DFT results

Task: estimate the LAK on r2SCAN geometries result for a Ga atom (bonded to 4 O; 3.36 Å from the defect) at an O vacancy (charge 0; the missing O was bonded to 2 In and 1 Ga; nearest metals In at 1.5 Å, Ga at 1.9 Å, Zn at 3.0 Å, In at 3.1 Å and Ga at 3.4 Å) in low-density amorphous InGaZnO₄ (4.75 g/cm³) (remark: such values missed their lab check; a learned potential made the glass; includes a lasting rearrangement of the glass).
Answer: nuclear quadrupole coupling constant C_Q of ⁷¹Ga -15.5 MHz